the gas-phase dissociative ionization e⁻ + CMe4 → CH2tBu + H⁺ + 2 e⁻, parent molecule: neopentane by r²SCAN-D4//ωB97X-D3(BJ) -> thermochemical threshold energy at 0 K 17.73 eV